DFT (r2SCAN) run on amorphous In-Ga-O with In:Ga = 1:1, O atom (bonded to 1 In and 2 Ga; 3.71 Å from the defect) at interstitial H (charge +1; as a hydroxyl; nearest metals Ga at 2.5 Å, In at 2.6 Å, In at 2.9 Å, Ga at 3.1 Å and Ga at 3.2 Å) (remark: not checked against measurements; a learned potential made the glass; without the cell's charged background, about 0.2 eV higher per unit of positive charge; with the core hole its sign may differ) finished: O 1s binding energy shift in the initial-state approximation, relative to the O mean in the pristine film = -0.03 eV, initial-state ΔBE(O 1s) vs. the same atom without the defect = 0.14 eV
PBEsol on rescaled r2SCAN geometries run on Al3Zr (zirconium trialuminide) (I4/mmm), unsupported (001) film with a thickness of 2.8 nm, made, D023 structure, 19 atomic layers, both faces Al-terminated and cut 2.14 Å above the next Al/Zr layer, 300 K, current along [010] (remark: not checked against measurements) finished: G_ball/W (ΔE_F = -0.2 eV) = 14.6 G₀/nm, G_ball/W (ΔE_F = -0.1 eV) = 15.7 G₀/nm, G_ball/W (ΔE_F = +0.1 eV) = 17.2 G₀/nm, G_ball/W (ΔE_F = +0.2 eV) = 18.3 G₀/nm
r2SCAN ΔSCF run on AlN (aluminium nitride), Ti_Al–Ga_Al pair, charge +1, atom: Ti with 4 N at 1.92 Å, part of the defect (remark: such values missed their lab check, which had only other elements) finished: Ti 2p core-level binding energy shift relative to substitutional Ti on the Al site in charge state +1 = -0.05 eV, initial-state component of the Ti 2p XPS chemical shift, referenced to titanium substituting for aluminum in the +1 charge state = -0.03 eV, final-state contribution to the Ti 2p core-level shift relative to Ti on the Al site in charge state +1 = -0.02 eV
DD-PBE0 on HSE06 geometries run on hexagonal boron nitride, Mg_B–Mg_B pair, at the measured lattice, charge -1, spin 1/2, about C1 symmetry, nucleus: N with 3 B at 1.41 to 1.48 Å, 2.42 Å from the atom with the most spin (remark: this charge is never the stable one) finished: a_iso(¹⁴N) = 6.51 MHz, dipolar hyperfine coupling T of ¹⁴N (A∥ = A_iso + 2T) = 1.63 MHz, quadrupolar coupling constant C_Q for nitrogen-14 = 0.55 MHz, ∫(ρ↑ − ρ↓) dV over the atom's Voronoi cell = 0.022 electrons